With PBEsol on HSE06 geometries, we obtain for a Si atom occupying an Al lattice site in wurtzite AlN (charge 0, spin 1/2, about Cs symmetry, nucleus: Al with 4 N at 1.87 to 1.90 Å, 3.13 Å from the atom with the most spin, mean of 2 alike) (remark: this charge is never the stable one) a ²⁷Al quadrupolar coupling constant of -2.57 MHz and a Voronoi spin population of the atom of 0.013 electrons. With r2SCAN on HSE06 geometries, we obtain for interstitial Fe in alpha-Al2O3 (space group R-3c) (charge +1, spin 3/2, about Ci symmetry, nucleus: Al with 6 O at 1.83 to 2.03 Å, 2.82 Å from the atom with the most spin, mean of 2 alike) a ²⁷Al quadrupolar coupling constant of 1.82 MHz and a Voronoi spin population of the atom of -0.001 electrons. Calculations on Al on Zn's site next to a vacancy of In in InGaZnO4 (space group P2/m) (Ga and Zn ordered in rows, charge -1, spin 1/2, on the In site with 6 O at a mean 2.19 Å, about Cs symmetry, nucleus: Al with 4 O at 1.75 to 1.84 Å, part of the defect, 5.74 Å from the atom with the most spin) with DD-PBE0 on HSE06 geometries yield a ²⁷Al quadrupolar coupling constant of -2.23 MHz and a Voronoi spin population of the atom of 0.000 electrons. Calculations on Al on Si's site next to interstitial C in diamond cubic Si (space group Fd-3m) (charge 0, spin 1/2, about C2v symmetry, nucleus: Al with 1 C at 1.88 Å and 2 Si at 2.35 Å, part of the defect, 1.88 Å from the atom with the most spin) with DD-PBE0 on HSE06 geometries yield a ²⁷Al quadrupolar coupling constant of 35.4 MHz and a Voronoi spin population of the atom of 0.009 electrons.